DFT results

Compound; Space group; Case; Method; Isomer shift (IS) at the Ru site relative to Ru metal [mm/s]; Ru quadrupole interaction eQV_zz [mm/s]; Ruthenium electric field gradient (Vzz) [×10²¹ V/m²]; Asymmetry parameter η of the Ru EFG tensor
Sr6MgRu2O12; C2/m; 99Ru Mössbauer spectrum; r²SCAN; 0.09; 0.12; 1.49; 0.44